| formula | symmetry | theory | result |
|---|---|---|---|
| AlB$_3$N$_4$ | #38 | GFN1-xTB (tight binding) | electron effective mass 1.27 electron masses |
| Pt$_2$Co$_3$Si$_5$ | #123 | r2SCAN+rVV10 | volume 12 Å³ per atom |